DFT results

With r2SCAN meta-GGA, we obtain for monoclinic Si3As2S3 in No. 5 a density of 3.10 g/cm³, an energy above competing phases of 61 meV/atom and a cohesive energy of 4.00 eV/atom. With r2SCAN meta-GGA, we obtain for rhombohedral GaHfN in No. 166 a formation energy of -1.1 eV per atom. Calculations on monoclinic CuMg17(CN2)18 in No. 12 with r2SCAN meta-GGA yield a volume of 11 Å³ per atom. With r²SCAN+rVV10, we obtain for trigonal CrHfNSe2 in No. 150 a density of 7.74 g/cm³, an energy above competing phases of 52 meV/atom, a cohesive energy of 5.47 eV/atom and a states at Fermi level of 0.16 per eV per atom. Calculations on Mg2Fe2Se5 in P21/m with r²SCAN+rVV10 yield a volume of 22 Å³ per atom. Calculations on WFe in P63/mmc with r2SCAN meta-GGA yield a magnetic moment of 0.0 μB per atom. With r²SCAN+rVV10, we obtain for the (110) surface of Ag3CuTeS in I213 an ionization energy of 5.0 eV. With r2SCAN meta-GGA, we obtain for Sc5MgSi in P21/m (remark: the magnetic order is undecided) a largest atomic moment of 0.28 μB, a magnetisation of 0.00 T, a size of the spin polarisation at Fermi level of 0.00 % and a lead of parallel spins over the best other order of -3 meV per magnetic atom. With r2SCAN meta-GGA, we obtain for rhombohedral CsGeI3 a formation energy of -0.9 eV per atom. Calculations on orthorhombic Nb2Te5 in No. 63 with r²SCAN+rVV10 yield a volume of 29 Å³ per atom. With a learned potential, on a structure that the potential relaxed and DFT didn't, we obtain for monoclinic ZrW2O7 in No. 4 a volume by a learned potential, on a structure that it relaxed and DFT didn't of 11.80 Å³ per atom, a formation energy by a learned potential, on a structure that it relaxed and DFT didn't of -2.604 eV per atom and an energy above rivals by a learned potential, on a structure that it relaxed and DFT didn't of 46 meV per atom. With r²SCAN+rVV10, we obtain for monoclinic AgCu2SbO4 in No. 6 a magnetic moment of 0.0 μB per atom.